First-principles data

N2O on Mo(110) with one threefold-hollow O per two surface Mo atoms in a (2×1) arrangement, molecularly adsorbed at 0.89 per nm² by rev-vdW-DF2 (remark: at best metastable, as a reacted form is lower in r2SCAN+rVV10) -> closest bonding distance of adsorbate N to surface Mo 2.06 Å